First-principles data

Sr5CuO3(O2)3 (space group P2/c)
functional: r²SCAN+U+rVV10
theoretical density: 4.92 g cm⁻³
formation energy with respect to competing phases: 29 meV atom⁻¹

Zr12As13 (space group R-3m, #166)
functional: r2SCAN
theoretical density: 6.70 g cm⁻³
formation energy with respect to competing phases: 42 meV atom⁻¹
energy of cohesion: 5.47 eV atom⁻¹
total density of states (TDOS) at E_F: 0.41 per eV per atom

β′-arsenic(III) telluride (space group P2_1/m, #11)
functional: r²SCAN+D4
theoretical density: 6.11 g cm⁻³
formation energy with respect to competing phases: 17 meV atom⁻¹
observed: As2Te3 (monoclinic, C2/m): density = 6 g/cm³ (single crystal, 293 K)

LuSc2SbO7 (space group Cmcm, #63)
functional: r2SCAN
theoretical density: 6.41 g cm⁻³
formation energy with respect to competing phases: 3 meV atom⁻¹
energy of cohesion: 6.33 eV atom⁻¹